Calculated properties

| Formula | Space group | Case | Functional | Remark | net spin moment [μB/atom] |
|---|---|---|---|---|---|
| rhombohedral Cu2Co3(10-11) surface | R-3m | 8.5 Å film | optB88-vdW | - | 1.0 |
| tetragonal NiFe2Mn(100) surface | I4/mmm | 3.5 Å film | HISS | - | 3.1 |
| trigonal CuNi2Co2 | P-3m1 | - | optPBE-vdW | - | 0.8 |
| trigonal Cu3Ni2Pt(11-20) surface | P3m1 | 5.2 Å film | r²SCAN | - | 0.3 |
| trigonal IrBaSbO6(11-20) surface | P312 | 8.0 Å film | r2SCAN+D3(BJ) | - | 0.1 |
| orthorhombic VO2 (vanadium dioxide) | Cmcm | - | HSE06 | - | 0.3 |
| orthorhombic CrInO3 | Pnma | - | LDA+U | not the ground state | 0.6 |
| tetragonal FeSrBa2O6(100) surface | I4/m | 5.9 Å film | r²SCAN | - | 0.2 |
| orthorhombic Al6NiRhCo4 | Imm2 | - | v2-sregTM | - | 0.1 |
| hexagonal CuCoRu2(11-20) surface | P-6m2 | 7.8 Å film | HSE06 | - | 1.2 |
| monoclinic VHfSe3Te | Cm | - | MS-PBEl | - | 0.2 |
| monoclinic Sn2VS5Se | Cm | - | vdW-DF | - | 0.1 |